DFT results

CsCl-type CsI (Pm-3m) by GGA-PBE -> static dielectric constant ε0 9.3 [experiment: static permittivity 6.31 (298 K, at 1.6 kHz)]
ordered Mg0.5Zn0.5O (C2), +1.5% [010] uniaxial strain by GGA-PBEsol -> lattice parameter a 4.545 Å, b 13.81 Å, c 4.545 Å, density 4.251 g/cm³, mean nearest-neighbor separation 1.971 Å, shortest bond length from Mg to its first coordination sphere 1.966 Å
pyrochlore Y2Mn2O7, (110) plane strained biaxially by +1% by GGA-PBEsol -> max. atomic spin moment ms 2.791 μ_B, strain energy 2.445 meV/atom, half-trace of the in-plane stress tensor (compression negative) 3.875 GPa
CaMnO2 (R-3m) by GGA-PBE (remark: not the ground state) -> density 4.204 g/cm³, mean nearest-neighbor separation 2.303 Å, lattice parameter a 3.311 Å, c 15.85 Å, mean distance d_avg of the 6 nearest atoms from the Ca site 2.368 Å
Sn3C3Si2 (P3m1) by LDA -> volume 15.9 Å³/atom
antifluorite Mg2Ge (Fm-3m), on the lattice of Mg2Si by PET-OMAD-S (machine-learned potential) -> B0 53 GPa [experiment: unstrained Mg2Ge (Fm-3m): bulk modulus 54.6 GPa (Voigt average from measured stiffnesses)]
PtNi3GeSi3 (Pm) by rVV10 -> volume 13.8 Å³/atom
CuO (P42/mmc) by GGA-PBE -> wavenumber of the lowest-lying optical phonon at the Brillouin zone centre (negative if imaginary) 175.7 1/cm